Computed values

Al5AgTi4 [P4/mmm], (110) surface, 6.0 Å film by vdW-DF3-opt1 -> workfunction 4.3 eV
MgGa5 [C2/m], (100) surface, 9.1 Å film by LDA -> workfunction 4.2 eV
Al3CuAg3 [I4mm], (110) surface, 8.4 Å film by r2SCAN (remark: doubtful: the k-mesh, or the interpolation on it, may be too coarse) -> workfunction 4.5 eV
Pt2Ca5 [C2/c], (001) surface, 7.5 Å film by r2SCAN -> workfunction 2.8 eV
SnZrMg, film with its surfaces parallel to the (001) planes, about 8 Å thick (on the ordered crystal's own axes), with Ge for the outermost Sn by PBEsol -> workfunction 4.1 eV
Cu3YP2 [C2/m], (001) surface, 12.7 Å film by r2SCAN -> workfunction 2.5 eV
Mo6Ta [R-3], (11-20) surface, 17.6 Å film by r2SCAN -> workfunction 4.2 eV
Mo4TaTi [Cmmm], (100) surface, 8.9 Å film by v2-sregTM -> workfunction 4.6 eV
WMoSiGe3 [Cm], (010) surface, 4.9 Å film by r2SCAN -> workfunction 4.8 eV
ordered Ta0.1Nb0.9 [P4/mmm], (101) surface, 9.6 Å film by r2SCAN -> workfunction 3.5 eV
Co6V7 [R-3m], (10-11) surface, 11.9 Å film by LDA -> workfunction 4.6 eV
Y3ScIn4, (110) film, about 10 Å thick, with Al for the outermost In by LDA -> workfunction 3.2 eV
U2Co2Sn [P4/mbm], (100) surface, 7.2 Å film by PBEsol+SOC -> workfunction 3.2 eV
Co2Fe7 [P-3m1], (0001) surface, 21.8 Å film by LDA -> workfunction 4.3 eV
CrTi2Zr2N5 [I4/mmm], (110) surface, 8.7 Å film by PBEsol -> workfunction 2.7 eV
Nb3AsP2 [Fdd2], (100) surface, 7.1 Å film by r2SCAN -> workfunction 3.9 eV